Calculated properties

r²SCAN predicts that interstitial H next to interstitial H in β-Si3N4 (P63/m) (net spin 1 μB at charge -1 and 0 μB at charge -2, in a metastable form at charge -1) (remark: one charge is never the lowest (negative U); the pair isn't bound at some charges; this method missed its lab check) has an ε(-/2-) − E_v of 1.97 eV and an E_c − ε(-/2-) of 3.02 eV. r2SCAN+rVV10 with HSE06 band edges predicts that I on the Te site in cubic ordered Mg0.75Cd0.25Te (P-43m) (ordered alloy) (remark: spin-orbit coupling matters here, and is left out; the host's gap may be too narrow; this method missed its lab check) has an ε(+/-) − E_v of 2.60 eV and an E_c − ε(+/-) of 0.15 eV.